Simulation summary

Compound & System & Method & Remark & Result \\
\hline
amorphous silicon oxyfluoride (SiOF) whose F atomic fraction is 7% (represented by Si$_{36}$F$_8$O$_{68}$) & one Cl2 molecule, guest in the most stable position of one cell, its centre 3.03 Å from the nearest atom of the empty glass, nearest guest–host pair Cl–O at 2.97 Å & r2SCAN on r2SCAN+rVV10 geometries & not checked against measurements; the glass is a bond-switching model & solution energy (from the free gas, negative if bound) -0.05 eV \\
the gas-phase reaction Al(CH3CH(CH2)CH3)2(EtCp) → Al(CH3CH(CH2)CH3)(EtCp)(CH3) + CH3CHCH2 & - & r2SCAN-D4//PBE0-D3(BJ) & not checked against measurements & reaction enthalpy at 298 K 80.5 kJ/mol \\
chlorine-passivated Si(100)-2×1 surface with a single Cl on every dimer atom & C atom (in C4H12N2Sn; bonded to 3 H and N; one of 4 alike) of reacted Sn(NMe2)4 (split into C4H12Cl2N2Sn (with Cl2 from the slab, with no bond to the surface) and 2 × C2H6N (on Si)), areal coverage of 0.85 per square nanometer & r2SCAN on r2SCAN+rVV10 geometries & other products may be lower & Bader charge of C (ground state) 0.36 e; Bader charge of C (with the core hole, counting its charge) -0.77 e; adsorbate's gain of Bader electrons with the core hole (which overstates the charge transfer) 0.21; range of the initial-state C 1s shifts over the like atoms (highest less lowest) 0.30 eV \\
InGaZnO$_4$ (amorphous, quench rate = 270 K/ps) & In atom (bonded to 5 O at 2.05 to 2.20 Å), non-defective cell, melt-quench realization 4 & DFT (r2SCAN) & such values missed their lab check, which had only other elements; a learned potential made the glass & quadrupole coupling C_Q of ¹¹⁵In 275 MHz; field-gradient asymmetry η 0.72 \\
elementary step TiBr$_4$* + AlI$_2$* → AlBrI$_2$* + TiBr$_3$* on Al-terminated Al$_3$Ti(110) & - & r2SCAN+rVV10//rev-vdW-DF2 & the same calculation in rev-vdW-DF2 missed its lab check; may include the slab's own magnetism; the program warned about an electronic state; further bonds break past the saddle & activation barrier from the separately adsorbed reactants 0.29 eV \\
RhCl(PF₃) on Rh(111) & - & rev-vdW-DF2 & - & shortest bond from adsorbate Rh to surface Rh 2.47 Å; shortest bond from adsorbate Cl to surface Rh 2.42 Å; shortest bond from adsorbate P to surface Rh 2.22 Å; Rh-Cl bond length within the adsorbate 2.32 Å; Rh-P bond length within the adsorbate 2.38 Å; longest F-P bond length within the adsorbate 1.62 Å \\
the gas-phase dissociative electron attachment e⁻ + BHI → BH + I⁻ & - & ωB97M-V//ωB97X-D3(BJ) & not checked against measurements & thermochemical threshold energy at 0 K -0.26 eV \\
the reaction AlCl* + H* → Al* + HCl* on Al/Co-terminated CoAl(110) & - & harmonic transition-state theory on optB88-vdW//rev-vdW-DF2 & the same calculation in rev-vdW-DF2 missed its lab check on barriers; no saddle was found on the path & log10 of the forward rate constant in s⁻¹ (200 °C, per site at unit coverages) -13.0; log10 of the forward rate constant in s⁻¹ (300 °C, per site at unit coverages) -8.2; log10 of the forward rate constant in s⁻¹ (400 °C, per site at unit coverages) -4.8 \\